{"compound": "thallium bismuth tin sulfide Tl2Bi2SnS6", "space_group": "P-31m", "method": "r2SCAN+rVV10", "magnetic moment [μB per atom]": 0.00}
{"compound": "lithium cobalt palladium fluoride LiCoPdF6", "space_group": "R3", "method": "r2SCAN", "theoretical direct band gap [eV]": 0.73}